DFT results

InGaZnO4 in a low-density amorphous state at 5.53 g/cm³, O atom (bonded to 1 Ga and 3 Zn; to 2 Ga and 2 Zn without the defect; 3.44 Å from the defect) at interstitial H (charge -1; as a hydroxyl; nearest metals In at 2.5 Å, Ga at 2.6 Å, In at 2.8 Å, In at 2.8 Å and Zn at 2.9 Å) / r2SCAN meta-GGA (remark: not checked against measurements; a learned potential made the glass; it may ionize in a larger cell; metals trap two of the electrons, and in HSE06 such forms are almost never as stable as charge +1; without the cell's charged background, about 0.2 eV higher per unit of positive charge; with the core hole its sign may differ) / O 1s binding energy shift without final-state effects, relative to the O average in the defect-free film: -0.33 eV / initial-state O 1s core-level binding energy shift relative to the same atom in the defect-free structure: -0.83 eV